## ZrS2Br2, Sb substituting for S (site 1 of 2) in a sheet, 8.33% Sb
BEEF-vdW results
net spin moment of the cell: 1 μB
largest spin moment on one atom: 0.192 μB

## huntite-type YAl<sub>3</sub>B<sub>4</sub>O<sub>12</sub>, In<sub>Al</sub> center, 1/6 substitution
r²SCAN results
lattice constant a: 9.377 Å
lattice constant c: 7.389 Å
mean distance from the doped site to its 6 nearest neighbours: 2.109 Å
change in volume per atom: 4.101 %